Computed values

Compound  Space group  Functional  Mean electron mass [m_e]
Mg2CdZnO4  Pmmm  SG4  0.19